Calculated properties

crystal  system  theory  remark  C_Q(²H) [MHz]  asymmetry η_Q of the quadrupole coupling tensor
InGaZnO4 (amorphous, low density, 5.53 g/cm³)  H atom (of a hydroxyl; nearest O at 0.989 and 1.68 Å; its O has Ga at 1.91 Å (which has 4 O), In at 2.08 Å (5 O)) at interstitial H (charge +1; as a hydroxyl; nearest metals Ga at 2.4 Å, Ga at 2.5 Å, In at 2.7 Å, Ga at 2.8 Å and In at 3.5 Å)  LAK on r²SCAN geometries  such values missed their lab check, which had only other elements; a learned potential made the glass  0.214  0.12